Calculated properties

A Zn atom (bonded to 4 O; 3.10 Å from the defect) at interstitial H (charge -1; as H on metal; nearest metals Ga at 1.6 Å, Zn at 3.1 Å, Zn at 3.2 Å, Ga at 3.2 Å and Zn at 3.3 Å) in amorphous InGaZnO4 of low density (5.24 g/cm³) was studied in LAK on r2SCAN geometries (remark: such values missed their lab check; a learned potential made the glass; usually not the lowest form at this charge; the sign means little, as η is near 1), where its zinc-67 quadrupolar coupling C_Q equals 19.0 MHz.